{"formula": "monoclinic FeOsO₄", "sg": "P2/c, #13", "case": "transition: Curie", "xc": "r2SCAN linear response, Monte Carlo", "T_C (linear response) [K]": 939}